Crystal; Case; Functional; Remark; E_em for electron capture at q = +2 (vertical, if radiative) [eV]; E_abs for electron photoemission to the conduction band from q = +1 (vertical) [eV]
monoclinic HfO2; Ir-for-Hf substitution (IrHf), total magnetization (μB): 3 for q = +2, 2 for q = +1, metastable minimum for q = +1; DD-r²SCAN; "the spin is unsure; such values missed their lab check"; 4.43; 6.14